DFT results

According to r2SCAN+SOC, Cd substituting for Au in CaPdAu in C2/m (1 in 12) (remark: doubtful: it includes the strain energy of another functional's geometry) has a substitution energy of 0.5 eV.
At the hybrid DFT (HSE06) level, the (10-10) surface of MgAgCl3 in P-31m (17.0 Å film) shows an electron affinity of 3.7 eV.
According to DFT (r2SCAN), Ba3 Ga2 Ge2 in Immm has a lattice constant a of 4.334 Å, a lattice constant b of 5.086 Å, a lattice constant c of 19.82 Å, a density of 5.295 g/cm³, a mean distance to the nearest neighbour of 2.948 Å and a shortest distance between two atoms of 2.472 Å.
At the HSEsol+SOC level, a thin (001)-oriented layer of Au2 Cu3 (thickness ≈ 15 Å, Li substituted for the outermost Au) shows a work function of 3.0 eV.
At the hybrid DFT (HSE06) level, the (11-20) surface of SrRuOsO6 in P312 (7.9 Å film) (remark: doubtful) shows a largest spin moment on one atom of 1.057 μB.
According to optB86b-vdW, a freestanding sheet of B2 F2 O3 Sn1 in P31m (5L) (remark: doubtful) has a work function of 10.2 eV.
According to r2SCAN+rVV10+SOC, an Al_In center (12-fold site) in Co1 Hf1 In5 in P4/mmm (1 out of 20) has a density of states within about 0.4 eV of the Fermi level of 0.429 states/eV per atom.
According to r2SCAN+SOC, a V_Zn[0] center in Ag1 Cu3 Zn4 in P4/mmm (32-atom simulation cell) has a density of states within about 0.4 eV of the Fermi level of 0.256 states/eV per atom.
According to DFT (r2SCAN), a B_C center in C2 Pt1 Ti3 in P6₃/mmc (1 out of 16) has a density of states within about 0.4 eV of the Fermi level of 0.518 states/eV per atom.
According to DFT (r2SCAN), the (111) surface of B1 Cr2 Pt6 in Fm3̄m (4.6 Å thick film) (remark: doubtful: the result may have an error that comes from the set-up or the analysis) has a largest spin moment on one atom of 3.496 μB.
According to hybrid DFT (HSE06), Al1 In1 O8 V2 in C2/m has a calculated band gap of 4.7 eV.
According to r2SCAN+D3(BJ), Au1 P1 S2 in Pm has a mean electron effective mass of 0.35 m_e.
At the r2SCAN+rVV10 level, B2 Ta1 in I4₁/amd shows a density of states within about 0.2 eV of the Fermi level of 0.288 states/eV per atom.
At the DFT (r2SCAN) level, the (112̄0) surface of Co3 Pd1 Pt1 in R3m (7.9 Å thick film) shows a net magnetic moment of 1.3 μB/atom.
According to hybrid DFT (HSE06), a Ni_Ge center in Bi2 Ge3 O9 in P6₃/m (1 out of 6) has a lattice constant a of 7.013 Å, a lattice constant c of 10.01 Å, a mean distance from the doped site to its 4 nearest neighbours of 1.782 Å and a change in volume per atom of -0.962 %.
According to hybrid DFT (HSE06), the (112̄0) surface of Al2 Ba1 Ge2 La1 in P3̄m1 (4.3 Å thick film) has a density of states within about 0.2 eV of the Fermi level of 0.594 states/eV per atom.